Computed values

Calculations on the (010) surface plane of Nb2Te3 in #11 (7.2 Å thick layer) with HSE12s (remark: doubtful: this k-mesh is coarse for a metal) yield a WF of 5.07 eV.